DFT results

| Crystal | Symmetry | Case | experimental value | Theory | Remark | Result |
|---|---|---|---|---|---|---|
| Pt3AlO2 | P-3m1 | - | - | r²SCAN | - | G-modulus 85 GPa; Young's modulus E 228 GPa |
| SrAg2S2 | I41/amd | - | - | r²SCAN | - | magnetic moment per atom 0.00 μ_B/atom |
| NiGa2Al2O8 | C2/m | no spin | - | r²SCAN | - | average volume per atom 9.6 Å3/atom |
| Bi4Fe2O9 | R3 | - | - | r2SCAN+rVV10 | - | noncollinear stabilization energy relative to the most stable collinear configuration 2.8 meV per magnetic atom; energy lowering due to spin noncollinearity with the structure frozen 5.7 meV per magnetic atom; energy gain of the lowest magnetic state found (collinear or noncollinear) over the trial's own order 2.8 meV per magnetic atom; E_FM − E_min (minimum over collinear and non-collinear orders) 266 meV per magnetic atom |
| Hf2Ni9Ge | P4/mmm | double counting: fixed, bands: pbesol, kelvin: 600 | - | PBEsol+DMFT at 600 K with a fixed double counting, paramagnetic | - | DMFT-calculated electronic gap of the paramagnet 0.0 eV; DMFT mass renormalization 1.27; Sommerfeld parameter γ per f.u. in dynamical mean-field theory (DMFT) 5.3 mJ/(mol K²); largest long-lived local moment along one axis in paramagnetic DMFT 0.04 Bohr magnetons; maximum instantaneous local moment along a single axis (DMFT) 1.01 Bohr magnetons |
| Y3O5 | C2 | - | - | r²SCAN | - | calculated energy gap 0.33 eV |
| Sr2InAlO5 | Ima2 | - | - | r²SCAN | - | average volume per atom 14.2 Å3/atom |
| Cs5InTe4 | P-42m | - | - | r2SCAN+rVV10 | - | theoretical density 3.56 g cm⁻³; decomposition energy (negative if stable) 198 meV/atom; cohesive energy 2.62 eV atom⁻¹ |
| Ca2La6YNi3N9 | C2/m | double counting: fixed, bands: pbesol, kelvin: 600 | - | PBEsol+DMFT at 600 K with a fixed double counting, paramagnetic | - | DMFT-calculated electronic gap of the paramagnet 0.0 eV; DMFT mass renormalization 2.75; Sommerfeld parameter γ per f.u. in dynamical mean-field theory (DMFT) 105.1 mJ/(mol K²); largest long-lived local moment along one axis in paramagnetic DMFT 0.62 Bohr magnetons; maximum instantaneous local moment along a single axis (DMFT) 1.11 Bohr magnetons |
| Sb4Te2S | R-3m | - | - | r2SCAN+rVV10 | - | G-modulus 20 GPa; Young's modulus E 49 GPa |
| Na3HgBiO | Cmcm | - | - | r²SCAN | - | average volume per atom 22.1 Å3/atom |
| SrBC2 | C2/m | - | - | derived from diffusion Monte Carlo on cohesion (with LDA's fixed nodes) and from the RPA on formation and cohesion (on r2SCAN's orbitals) | - | RPA underestimation of the cohesive energy 0.36 eV atom⁻¹ |
| ZrMn2Be3 | P6/mmm | - | - | r²SCAN | - | formation energy from the elements -0.11 eV atom⁻¹ |
| LiSi2B | P42/nmc | - | - | r²SCAN | - | G-modulus 92.7 GPa; Young's modulus E 216 GPa |
| Cs2GeSi | C2/c | - | - | r²SCAN | - | magnetic moment per atom 0.00 μ_B/atom |
| dihafnium silicide (Hf2Si) | I4/mcm | - | formation enthalpy = -190 kJ/mol (298 K) | r²SCAN | - | formation energy from the elements -0.79 eV atom⁻¹ |
| magnesium tellurite (MgTeO3) | Pbca | - | - | r2SCAN+rVV10 | - | G-modulus 32 GPa; Young's modulus E 82 GPa |
| Sn3O5 | Immm | - | - | r2SCAN+rVV10 | - | magnetic moment per atom 0.00 μ_B/atom |
| AgAu2O4 | Cmmm | - | - | HSE | - | calculated minimum direct energy gap 1.81 eV |
| Na2MgSc2Te5 | P3m1 | (11-20) facet | - | r2SCAN+rVV10 | - | surface energy σ 0.62 J/m^2 |
| aluminum orthoborate (AlBO3) | C2/m | - | - | HSE | - | calculated minimum direct energy gap 8.46 eV |
| NbCoAs2 | P63/mmc | - | - | r2SCAN+rVV10 | - | formation energy from the elements -0.50 eV atom⁻¹ |
| NiV2O5 | P-1 | - | - | r2SCAN+U | the magnetic order is undecided | magnetic moment per atom 0.25 μ_B/atom |
| zinc-blende SrO | F-43m | - | SrO (Fm-3m): band gap = 5.8 eV | r2SCAN+rVV10 | - | calculated energy gap 2.81 eV |